DFT results

crystal, case, functional, remark, "removal energy (at the easiest site found, with any ligands taken from the surface) [eV]"
"rearranged form of α-cristobalite SiO2(101) with NH2, after replacing 3.7 NH2 per nm² by Cl", "removal of one surface atom as SiCl4(g), simulation cell with a 1.63 nm² cross-section parallel to the surface", rev-vdW-DF2//r²SCAN+rVV10, "not checked against measurements; an upper bound; the surface is metastable, as it has a lower form", 12.47